Computed values

When Se substituting for Sb in Ga7As5Sb2 [Imm2] (1 in 4) is calculated with rSCAN, the calculated widest gap near the Fermi level is 0.289 eV and the calculated gap between filled and empty levels is 0.000 eV.

We ran PET-OMat-S (machine-learned potential) on FeIr2Pt (1 0 0) [No. 119] (d_slab = 5.7 Å) and found that its surface energy is 2.50 J/m2.

When BaSrSnTe3 [C2] is calculated with PET-MAD-S 1.6 (machine-learned potential), the shear modulus (Hill average) is 18.61 GPa, the Young's modulus (Hill average) is 46.57 GPa, the highest zone-centre vibration of the computed cell is 131.0 cm⁻¹, the energy of mixing from Ba2SnTe3 and Sr2SnTe3 in the C2/c structure is 12.77 meV/atom, the Poisson's ratio (Hill average) is 0.251 and the longitudinal speed of sound in a polycrystal is 3.268 km/s.

When PdTl2Br5Cl [No. 107] is calculated with PBEsol, the formation energy is -0.69 eV/atom.